Simulation summary

According to r2SCAN+rVV10, C$_{8}$H$_{18}$N$_{10}$S$_{2}$ [P$\bar{1}$] has a C 2p orbital occupancy per atom of 3.0, a DOS-weighted average of E − E$_{VBM}$ over occupied C 2p states of -5.53 eV, a H 1s orbital occupancy per atom of 0.6, a DOS-weighted average of E − E$_{VBM}$ over occupied H 1s states of -5.60 eV, a N 2p orbital occupancy per atom of 3.3 and a DOS-weighted average of E − E$_{VBM}$ over occupied N 2p states of -3.80 eV.
According to r²SCAN, Au$_{4}$Sn$_{4}$Ti$_{3}$ [I$\bar{4}$2m] has a Sn 5p orbital occupancy per atom of 3.1 and a DOS-weighted average of E − E$_{VBM}$ over occupied Sn 5p states of -2.76 eV.
According to r²SCAN, InLaRh$_{2}$ [P6$_{3}$/mmc] has a La 5d orbital occupancy per atom of 2.0, a lanthanum 5d band centre (filled states only, Fermi level at zero) of -2.42 eV, a La 4f orbital occupancy per atom of 0.2, a lanthanum 4f band centre (filled states only, Fermi level at zero) of -1.63 eV, a Rh 4d orbital occupancy per atom of 8.5 and a rhodium 4d band centre (filled states only, Fermi level at zero) of -1.93 eV.
According to r²SCAN, Co$_{9}$LaZr$_{2}$ [R$\bar{3}$m] has a Co 3d orbital occupancy per atom of 7.8 and a cobalt 3d band centre (filled states only, Fermi level at zero) of -2.60 eV.
According to r²SCAN, Cu$_{3}$FeS$_{8}$ [R$\bar{3}$] has a Cu 3d orbital occupancy per atom of 9.6, a copper 3d band centre (filled states only, Fermi level at zero) of -2.74 eV, a Fe 3d orbital occupancy per atom of 6.8, an iron 3d band centre (filled states only, Fermi level at zero) of -1.91 eV, a S 3p orbital occupancy per atom of 4.4 and a sulfur 3p band centre (filled states only, Fermi level at zero) of -4.70 eV.
According to r²SCAN, FeGeV$_{2}$ [Ama2] has a V 3d orbital occupancy per atom of 4.0, a vanadium 3d band centre (filled states only, Fermi level at zero) of -1.98 eV, a Fe 3d orbital occupancy per atom of 6.8, an iron 3d band centre (filled states only, Fermi level at zero) of -2.70 eV, a Ge 4s orbital occupancy per atom of 1.4 and a germanium 4s band centre (filled states only, Fermi level at zero) of -10.08 eV.
At the r2SCAN+U+rVV10 level, I$_{6}$MgV [R$\bar{3}$m] shows a V 3d orbital occupancy per atom of 3.6, a DOS-weighted average of E − E$_{VBM}$ over occupied V 3d states of -2.32 eV, an I 5p orbital occupancy per atom of 5.4 and a DOS-weighted average of E − E$_{VBM}$ over occupied I 5p states of -1.65 eV.
At the r2SCAN+rVV10 level, Al(OH)2Cl·2H2O [C2/c] shows an Al 3p orbital occupancy per atom of 0.7, a DOS-weighted average of E − E$_{VBM}$ over occupied Al 3p states of -3.90 eV, an O 2p orbital occupancy per atom of 5.1, a DOS-weighted average of E − E$_{VBM}$ over occupied O 2p states of -3.28 eV, a H 1s orbital occupancy per atom of 0.4 and a DOS-weighted average of E − E$_{VBM}$ over occupied H 1s states of -6.22 eV.
According to r²SCAN, Ca$_{4}$Pd$_{4}$Sn$_{3}$ [C2/c] has a Pd 4d orbital occupancy per atom of 9.5, a palladium 4d band centre (filled states only, Fermi level at zero) of -3.12 eV, a Sn 5s orbital occupancy per atom of 1.5, a tin 5s band centre (filled states only, Fermi level at zero) of -7.62 eV, a Sn 5p orbital occupancy per atom of 3.5 and a tin 5p band centre (filled states only, Fermi level at zero) of -2.42 eV.
At the r²SCAN level, Ni$_{4}$Sn$_{2}$YZn [R$\bar{3}$m] shows a Sn 5s orbital occupancy per atom of 1.4, a tin 5s band centre (filled states only, Fermi level at zero) of -8.43 eV, a Sn 5p orbital occupancy per atom of 3.2 and a tin 5p band centre (filled states only, Fermi level at zero) of -3.74 eV.
According to r2SCAN+U, CoFeGe2O6 [No. 15] has a Co 3d orbital occupancy per atom of 7.2, a DOS-weighted average of E − E$_{VBM}$ over occupied Co 3d states of -3.79 eV, a Fe 3d orbital occupancy per atom of 6.2, a DOS-weighted average of E − E$_{VBM}$ over occupied Fe 3d states of -3.40 eV, a Ge 4s orbital occupancy per atom of 0.5 and a DOS-weighted average of E − E$_{VBM}$ over occupied Ge 4s states of -9.59 eV.
At the r²SCAN level, NbRuTi$_{2}$ [P4/mmm] shows a Ti 3d orbital occupancy per atom of 2.8, a titanium 3d band centre (filled states only, Fermi level at zero) of -1.93 eV, a Nb 4d orbital occupancy per atom of 4.5, a niobium 4d band centre (filled states only, Fermi level at zero) of -1.73 eV, a Ru 4d orbital occupancy per atom of 7.4 and a ruthenium 4d band centre (filled states only, Fermi level at zero) of -2.85 eV.
At the r²SCAN level, STe$_{2}$Zr$_{8}$ [C2/m] shows a S 3p orbital occupancy per atom of 4.4 and a sulfur 3p band centre (filled states only, Fermi level at zero) of -5.90 eV.
According to r²SCAN, Sc4Ru2PdIn [R-3m] has an In 5s orbital occupancy per atom of 1.2, an indium 5s band centre (filled states only, Fermi level at zero) of -6.42 eV, an In 5p orbital occupancy per atom of 2.6 and an indium 5p band centre (filled states only, Fermi level at zero) of -2.51 eV.
At the r²SCAN level, Ga$_{9}$La$_{11}$Pd$_{4}$ [Cmmm] shows a La 5d orbital occupancy per atom of 2.1, a lanthanum 5d band centre (filled states only, Fermi level at zero) of -2.08 eV, a La 4f orbital occupancy per atom of 0.2, a lanthanum 4f band centre (filled states only, Fermi level at zero) of -1.43 eV, a Pd 4d orbital occupancy per atom of 9.1 and a palladium 4d band centre (filled states only, Fermi level at zero) of -3.61 eV.
At the r²SCAN level, Ga$_{4}$MnRu$_{5}$ [P4/mmm] shows a Ga 4p orbital occupancy per atom of 2.1 and a gallium 4p band centre (filled states only, Fermi level at zero) of -4.01 eV.
According to r2SCAN+rVV10, BaPo [Fm-3m] has a Ba 5p orbital occupancy per atom of 6.0, a DOS-weighted average of E − E$_{VBM}$ over occupied Ba 5p states of -12.90 eV, a Po 6p orbital occupancy per atom of 5.4 and a DOS-weighted average of E − E$_{VBM}$ over occupied Po 6p states of -1.04 eV.
According to r²SCAN, N$_{3}$Nb$_{2}$Sc$_{4}$Sn$_{3}$ [C2/c] has a Sn 5p orbital occupancy per atom of 2.8, a tin 5p band centre (filled states only, Fermi level at zero) of -3.35 eV, a N 2p orbital occupancy per atom of 4.1 and a nitrogen 2p band centre (filled states only, Fermi level at zero) of -5.16 eV.
According to r²SCAN, LaNiPN [P4/nmm] has a La 5d orbital occupancy per atom of 1.8, a lanthanum 5d band centre (filled states only, Fermi level at zero) of -3.51 eV, a La 4f orbital occupancy per atom of 0.2, a lanthanum 4f band centre (filled states only, Fermi level at zero) of -2.51 eV, a Ni 3d orbital occupancy per atom of 8.9 and a nickel 3d band centre (filled states only, Fermi level at zero) of -2.53 eV.
According to r2SCAN+rVV10, AsCl$_{6}$NaRb$_{2}$ [I4/m] has a Rb 4p orbital occupancy per atom of 6.0, a DOS-weighted average of E − E$_{VBM}$ over occupied Rb 4p states of -9.21 eV, an As 4s orbital occupancy per atom of 2.0, a DOS-weighted average of E − E$_{VBM}$ over occupied As 4s states of -8.93 eV, an As 4p orbital occupancy per atom of 2.2 and a Cl 3p orbital occupancy per atom of 5.6.
At the r2SCAN+rVV10 level, C9H24Cl2N2O [P-1] shows a C 2p orbital occupancy per atom of 3.0, a DOS-weighted average of E − E$_{VBM}$ over occupied C 2p states of -4.31 eV, a H 1s orbital occupancy per atom of 0.7, a DOS-weighted average of E − E$_{VBM}$ over occupied H 1s states of -4.95 eV, an O 2p orbital occupancy per atom of 4.8 and a DOS-weighted average of E − E$_{VBM}$ over occupied O 2p states of -3.12 eV.
According to r2SCAN+rVV10, BiCl$_{4}$Ga [C2/c] has a Ga 4s orbital occupancy per atom of 2.0, a DOS-weighted average of E − E$_{VBM}$ over occupied Ga 4s states of -2.40 eV, a Ga 4p orbital occupancy per atom of 0.8, a Bi 6s orbital occupancy per atom of 2.0, a DOS-weighted average of E − E$_{VBM}$ over occupied Bi 6s states of -9.48 eV and a Bi 6p orbital occupancy per atom of 1.8.
At the r2SCAN+rVV10 level, PaRb$_{3}$S$_{6}$U$_{2}$ [C2/m] shows a U 5f orbital occupancy per atom of 3.0, a uranium 5f band centre (filled states only, Fermi level at zero) of -1.02 eV, a S 3p orbital occupancy per atom of 4.7 and a sulfur 3p band centre (filled states only, Fermi level at zero) of -4.22 eV.
At the r²SCAN level, huntite-type thulium aluminum borate shows a Tm 5d orbital occupancy per atom of 1.1, a DOS-weighted average of E − E$_{VBM}$ over occupied Tm 5d states of -3.18 eV, an Al 3p orbital occupancy per atom of 0.7, a DOS-weighted average of E − E$_{VBM}$ over occupied Al 3p states of -4.45 eV, a B 2p orbital occupancy per atom of 1.0 and a DOS-weighted average of E − E$_{VBM}$ over occupied B 2p states of -4.72 eV.
At the r2SCAN+U level, groatite (CaH$_{2}$Mn$_{2}$NaO$_{12}$P$_{3}$) shows an O 2p orbital occupancy per atom of 5.1 and a DOS-weighted average of E − E$_{VBM}$ over occupied O 2p states of -4.18 eV.
At the r²SCAN level, La$_{4}$Mg$_{3}$Sn [R$\bar{3}$m] shows a Sn 5p orbital occupancy per atom of 3.0 and a tin 5p band centre (filled states only, Fermi level at zero) of -1.86 eV.
According to r²SCAN, ScMgSb [P4/nmm] has a Sc 3d orbital occupancy per atom of 2.1, a scandium 3d band centre (filled states only, Fermi level at zero) of -1.54 eV, a Sb 5s orbital occupancy per atom of 1.7, an antimony 5s band centre (filled states only, Fermi level at zero) of -9.87 eV, a Sb 5p orbital occupancy per atom of 4.4 and an antimony 5p band centre (filled states only, Fermi level at zero) of -3.09 eV.
According to r2SCAN+rVV10, C8H14ClN3O4 [P-1] has a C 2p orbital occupancy per atom of 2.6, a DOS-weighted average of E − E$_{VBM}$ over occupied C 2p states of -4.87 eV, a H 1s orbital occupancy per atom of 0.6, a DOS-weighted average of E − E$_{VBM}$ over occupied H 1s states of -4.81 eV, an O 2p orbital occupancy per atom of 4.6 and a DOS-weighted average of E − E$_{VBM}$ over occupied O 2p states of -3.28 eV.
According to r2SCAN+rVV10, Pb3O(BO3)F [Pbcm] has a Pb 6s orbital occupancy per atom of 1.8, a DOS-weighted average of E − E$_{VBM}$ over occupied Pb 6s states of -5.70 eV, a Pb 6p orbital occupancy per atom of 1.0, a DOS-weighted average of E − E$_{VBM}$ over occupied Pb 6p states of -3.10 eV, a B 2p orbital occupancy per atom of 1.0 and a DOS-weighted average of E − E$_{VBM}$ over occupied B 2p states of -4.74 eV.
At the r²SCAN level, Ni2RhGe [P4/mmm] shows a Ge 4p orbital occupancy per atom of 2.9 and a germanium 4p band centre (filled states only, Fermi level at zero) of -4.75 eV.
At the r²SCAN level, Mo$_{10}$Na$_{6}$O$_{33}$ [P$\bar{1}$] shows a Mo 4d orbital occupancy per atom of 3.4, a DOS-weighted average of E − E$_{VBM}$ over occupied Mo 4d states of -3.65 eV, an O 2p orbital occupancy per atom of 4.7 and a DOS-weighted average of E − E$_{VBM}$ over occupied O 2p states of -1.98 eV.
According to r2SCAN+U, O$_{8}$RbV$_{2}$W [C2/m] has an O 2p orbital occupancy per atom of 4.8 and an oxygen 2p band centre (filled states only, Fermi level at zero) of -4.73 eV.